Calculated properties

r2SCAN+rVV10 predicts that NaAlBr4 [I41/a] has a density of 3.49 g/cm³, an energy above competing phases of 30 meV/atom and a cohesive energy of 3.24 eV/atom.

BEEF-vdW gives YbBeSi [P4/nmm] a density of 6.74 g/cm³ and a states at Fermi level of 0.43 per eV per atom.

r2SCAN+rVV10 predicts that BaAgP3O9 [P-6c2] has a density of 3.74 g/cm³, an energy above competing phases of 55 meV/atom and a cohesive energy of 5.33 eV/atom.

r2SCAN+rVV10 predicts that Bi2S2IBr [Pmm2] has a density of 5.83 g/cm³, an energy above competing phases of 56 meV/atom and a cohesive energy of 2.89 eV/atom.

DFT (r2SCAN) gives Sr2Pd2Cd [Immm] a density of 6.54 g/cm³, an energy above competing phases of -6 meV/atom, a cohesive energy of 3.18 eV/atom and a states at Fermi level of 0.45 per eV per atom.

DFT (r2SCAN) predicts that LiIr2Be [P-6m2] has a density of 13.43 g/cm³, an energy above competing phases of 74 meV/atom, a cohesive energy of 5.25 eV/atom and a states at Fermi level of 0.50 per eV per atom.

DFT (r2SCAN) predicts that ThNiIn [P-62m] has a density of 10.48 g/cm³, an energy above competing phases of -26 meV/atom, a cohesive energy of 4.85 eV/atom and a states at Fermi level of 0.51 per eV per atom.

DFT (r2SCAN) predicts that Nb6SnSb [Pm-3] has a density of 8.93 g/cm³, an energy above competing phases of -3 meV/atom, a cohesive energy of 5.85 eV/atom and a states at Fermi level of 1.11 per eV per atom.

r2SCAN+rVV10 predicts that BiTeCl [P2_1/m] has a density of 6.10 g/cm³, an energy above competing phases of 36 meV/atom and a cohesive energy of 2.80 eV/atom.

DFT (r2SCAN) gives TiAlSi [Cmcm] a density of 3.84 g/cm³, an energy above competing phases of 55 meV/atom, a cohesive energy of 4.81 eV/atom and a states at Fermi level of 0.37 per eV per atom.

r2SCAN+rVV10 gives LiCl3 [Pnma] a density of 1.84 g/cm³, an energy above competing phases of 63 meV/atom and a cohesive energy of 2.49 eV/atom.

r2SCAN+rVV10 predicts that NO3Br [P21] has a density of 2.84 g/cm³, an energy above competing phases of 69 meV/atom and a cohesive energy of 3.05 eV/atom.

DFT (r2SCAN) predicts that rhombohedral BiFeO3 [R3c] has a density of 8.34 g/cm³, an energy above competing phases of 8 meV/atom and a cohesive energy of 4.57 eV/atom. Measurements on BiFeO3 (R3c) find a density of 8.31 g/cm³ (polycrystal, pycnometer).

r2SCAN+rVV10 gives NiGeSe [P2_1/c] a density of 7.06 g/cm³, an energy above competing phases of -36 meV/atom, a cohesive energy of 4.24 eV/atom and a states at Fermi level of 0.13 per eV per atom.

DFT (PBEsol) gives LaCoGe [P4/nmm] a density of 7.55 g/cm³ and a states at Fermi level of 0.46 per eV per atom.

DFT (r2SCAN) predicts that double perovskite K2NaGaF6 has a density of 3.41 g/cm³, an energy above competing phases of -44 meV/atom and a cohesive energy of 4.18 eV/atom.

DFT (r2SCAN) gives CmCl3 [P6_3/m] a density of 5.83 g/cm³, an energy above competing phases of -313 meV/atom and a cohesive energy of 4.47 eV/atom.

r2SCAN+rVV10 predicts that K2In2Al3F13 [P-1] has a density of 3.73 g/cm³, an energy above competing phases of 19 meV/atom and a cohesive energy of 4.85 eV/atom.

r2SCAN+rVV10 predicts that Cs2BiBr5 [Pnma] has a density of 4.91 g/cm³, an energy above competing phases of 25 meV/atom and a cohesive energy of 2.93 eV/atom.

DFT (r2SCAN) predicts that K2BaSnSe4 [I-42m] has a density of 4.29 g/cm³, an energy above competing phases of 17 meV/atom and a cohesive energy of 3.53 eV/atom. In experiments on K2BaSnSe4 (trigonal), the density is 4.142 g/cm³ (single crystal, 153 K, calculated from X-ray cell).

DFT (r2SCAN) predicts that MgAuGa [Pnma] has a density of 8.94 g/cm³, an energy above competing phases of -30 meV/atom, a cohesive energy of 3.10 eV/atom and a states at Fermi level of 0.30 per eV per atom.

r2SCAN+rVV10 predicts that Cs6TlPb8 [R-3] has a density of 6.08 g/cm³, an energy above competing phases of 57 meV/atom, a cohesive energy of 2.41 eV/atom and a states at Fermi level of 0.11 per eV per atom.

r2SCAN+rVV10 predicts that KB2PO6 [Pna21] has a density of 2.46 g/cm³ and a cohesive energy of 5.95 eV/atom.

DFT (r2SCAN) gives CsTa(PO4)2 [R-3] a density of 4.19 g/cm³, an energy above competing phases of -21 meV/atom and a cohesive energy of 5.86 eV/atom.

DFT (r2SCAN) predicts that TlThSe [P4/nmm] has a density of 10.51 g/cm³, an energy above competing phases of 58 meV/atom, a cohesive energy of 4.65 eV/atom and a states at Fermi level of 0.46 per eV per atom.

DFT (r2SCAN) gives TaVH4 [I41/amd] a density of 9.21 g/cm³, an energy above competing phases of 20 meV/atom, a cohesive energy of 3.86 eV/atom and a states at Fermi level of 0.30 per eV per atom.

r2SCAN+rVV10 predicts that BaSrMg2S4 [Cm] has a density of 3.36 g/cm³, an energy above competing phases of 57 meV/atom and a cohesive energy of 4.54 eV/atom.

DFT (r2SCAN) gives Na4AsH [Cmc2_1] a density of 2.25 g/cm³ and a cohesive energy of 2.01 eV/atom.

DFT (r2SCAN) predicts that La3Sb5O12 [I-43m] has a density of 5.77 g/cm³, an energy above competing phases of -44 meV/atom and a cohesive energy of 5.30 eV/atom.

DFT (r2SCAN) gives TlCdF3 [Pm-3m] a density of 7.24 g/cm³ and an energy above competing phases of -2 meV/atom. In experiments on it, the density is 7.309 g/cm³ (perovskite (cubic), 298 K, X-ray).

DFT (PBEsol) gives RbCdScTe3 [Cmcm] a density of 5.30 g/cm³.

r2SCAN+rVV10 gives Cs2HgS2 [I4/mmm] a density of 4.21 g/cm³, an energy above competing phases of 30 meV/atom and a cohesive energy of 2.71 eV/atom.